First-principles data

According to r²SCAN, Sm2OS2 (P2_1/c) (300 K) has a κ_L along a in a single 100 nm grain of 2.1 W m-1 K-1, a lattice thermal conductivity along the b axis within a single 100 nm grain of 2.7 W m-1 K-1 and a lattice thermal conductivity along the c axis within a single 100 nm grain of 2.4 W m-1 K-1. At the r²SCAN+U level, 9R-BaMnO3 (600 K) shows a κ_L along a in a single 100 nm grain of 2.4 W m-1 K-1, a lattice thermal conductivity along the b axis within a single 100 nm grain of 2.4 W m-1 K-1 and a lattice thermal conductivity along the c axis within a single 100 nm grain of 3.2 W m-1 K-1.